First-principles data

- indium tantalate (space group C2/m), +1.5% [010] uniaxial strain, lateral dimensions fixed: r2SCAN theoretical smallest direct gap 4.557 eV
- CdI2-type zirconium ditelluride, under uniaxial strain of +1.5% in the [1-100] direction: rVV10 (remark: without LO-TO splitting) highest zone-center phonon 202 cm⁻¹
- Ag2 Ga2 Zn1 (space group P-3m1): HSE12s volume 18.5 Å³ per atom
- O2 Sc2 Se1 (space group P-3m1): rVV10 lowest optical phonon at the zone centre (negative if imaginary) 139.6 cm⁻¹
- As1 Be1 Cs2 P1 Rb2 (space group R3m), +0.75% equibiaxial strain in (0001): r²SCAN+D3(BJ)-ATM lowest optical phonon at the zone centre (negative if imaginary) 31.79 cm⁻¹, mean electronic relative permittivity 4.365, long-wavelength refractive index (mean over directions) 2.089
- Au1 Ca1 Cu1 La1 (space group F-43m): vdW-DF-C09 density of states within about 0.2 eV of the Fermi level 0.657 states/eV per atom, mean Fermi velocity 4.632 10⁵ m/s
- Cd1 Hg1 Mg1 Se3 (space group Cm): r2SCAN formation energy -0.81 eV per atom
- Ag2AsS3 (space group Imm2): HSE06 (remark: doubtful: it relaxed to a cell whose proportions differ from the given one's by over 8%) density of states within about 0.2 eV of the Fermi level 0.073 states/eV per atom, shear modulus (Hill average) 16.33 GPa, Young's modulus (Hill average) 44.12 GPa, Poisson's ratio (Hill average) 0.351, longitudinal speed of sound in a polycrystal 3.915 km/s, transverse speed of sound in a polycrystal 1.876 km/s
- BeHgS2 (space group I-42d): MACE-MPA-0 (machine-learned potential) (remark: without LO-TO splitting) highest zone-center phonon 458 cm⁻¹
- Li1 Lu1 Zn1 (space group P-62m): PBEsol bulk modulus 49 GPa
- Nb2 Pd3 Pt3 (space group C222): HISS volume 15.2 Å³ per atom
- KCdSbBr5Cl (space group P1): r2SCAN static dielectric constant 11.9